First-principles data

AuNi3 (#139), Li_Ni defect (site 1 of 2), 4.17% Li-doped / r²SCAN / average DOS within approximately ±0.4 eV of the Fermi level: 1.120 states/eV per atom / electron spin polarization in an energy window around E_F: -72.06 % / largest local magnetic moment (spin contribution): 0.712 μ_B
Sc4GaAlN2 (P-6m2), (11-20) surface, 6.4 Å film / r²SCAN / calculated energy band gap: 0.00 eV
NbLaPO (#129), S_O defect, 1 of 8 replaced / SevenNet-l3i5 (machine-learned potential) / energy of substitution: 2.82 eV
Hf3TiN4 (P4/mmm), C substituting for N (next to 2 Hf and 4 Ti), 1 in 16 / vdW-DF2 / average DOS within approximately ±0.4 eV of the Fermi level: 0.379 states/eV per atom
thortveitite-type ytterbium disilicate, N_O defect (site 1 of 3), 7.14% N-doped / vdW-DF2 / average DOS within approximately ±0.4 eV of the Fermi level: 0.234 states/eV per atom
BeZn3Te4 (P-43m) / DD-RSH-CAM / calculated energy band gap: 2.99 eV
lead selenide (10-10) surface (#194), thickness t = 14.6 Å / HSE06 / calculated energy band gap: 0.67 eV; vs experiment: bulk PbSe (NaCl type, Fm-3m): band gap 0.26 eV (at L)
ordered Ti2ZnAl0.5Ga2.5 (#8) / r2SCAN+D3(BJ)-ATM (remark: doubtful: it includes the strain energy of another functional's geometry) / ΔH_f: -0.48 eV atom⁻¹
GaRbPH (#156) / r²SCAN / ΔH_f: -0.47 eV atom⁻¹
CuAgBa2 (11-20) surface (#160), thickness t = 9.2 Å / r2SCAN+SOC / average DOS within approximately ±0.2 eV of the Fermi level: 0.710 states/eV per atom
LiLa2FeO6 (R-3), Si substituting for Li, 1 in 4 / HISS (remark: not the ground state) / calculated max. energy gap near E_F: 3.103 eV / calculated occupied-unoccupied gap: 3.103 eV / total spin magnetic moment of the cell: 15 μ_B / largest local magnetic moment (spin contribution): 3.430 μ_B
BaHfSe3 (Cmcm), (001) surface, 13.0 Å film / HSE06 / ionization potential (IP): 5.01 eV
γ-indium monoselenide, Ta_Se defect (site 2 of 2), 1 of 14 replaced / r²SCAN / total spin magnetic moment of the cell: 1 μ_B / largest local magnetic moment (spin contribution): 0.511 μ_B
NiCo2VSi5 (11-20) surface (#156), thickness t = 3.8 Å / r²SCAN / mean nearest-neighbour (NN) spacing: 2.264 Å / slab thickness between the outermost nuclei: 2.067 Å / minimum interatomic distance: 2.178 Å
zinc-blende BePo (F-43m), (110) surface, 8.2 Å film / r²SCAN / electron affinity (EA): 3.10 eV
hexagonal lanthanum oxide (#164), Se_O defect (6-fold site), 1 of 18 replaced / B1WC / calculated max. energy gap near E_F: 4.603 eV / calculated occupied-unoccupied gap: 4.603 eV; vs experiment: undoped La2O3 (P-3m1): band gap 5.7 eV
InFe2Nb (110) surface (#225), thickness t = 8.6 Å / HISS / calculated energy band gap: 0.00 eV
Al2Rh3W (#123) / HSE12s / average DOS within approximately ±0.4 eV of the Fermi level: 0.236 states/eV per atom
CuFeSb2Te2 (#26) / PBEsol (remark: not the ground state) / net magnetization: 0.42 μ_B/atom
CsAcTe2 (R-3m), Sb substituting for Te, 12.5% Sb / r²SCAN (remark: doubtful: the cells may be in different spin or electronic states, so their differences needn't come from the stated change) / average of the 3 shortest interatomic distances from the doping site: 3.395 Å
Au3Pd4Sc (100) surface (#139), thickness t = 4.1 Å / r²SCAN / mean nearest-neighbour (NN) spacing: 2.709 Å / slab thickness between the outermost nuclei: 2.323 Å / minimum interatomic distance: 2.607 Å
HgRbBr3 (110) surface (#12), thickness t = 8.3 Å / rSCAN (remark: doubtful: it includes the strain energy of another functional's geometry) / specific surface energy: 0.09 J m-2
CoRhP (101) surface (#129), thickness t = 9.0 Å / HSE06 (remark: doubtful: it includes the strain energy of another functional's geometry) / specific surface energy: 1.08 J m-2
Ga2In2La3 (010) surface (#12), thickness t = 8.3 Å / r²SCAN / average DOS within approximately ±0.2 eV of the Fermi level: 0.832 states/eV per atom